Computed values

Formula & System & Method & Remark & Frozen-geometry removal energy E_rem of neutral Cl [eV] \\
\hline
Si(100)-(2×1), with one Cl on each dimer atom & recoil ejection of Cl from the surface, kick 50° from the outward normal at a random open azimuth to the Cl atom, which has 1 Cl-Si bond to the surface and is outermost, 1.18 nm² cell at 0 K & PBEsol on r2SCAN geometries & the same calculation in r2SCAN missed its lab check on differences between elements' cohesive energies & 4.33 \\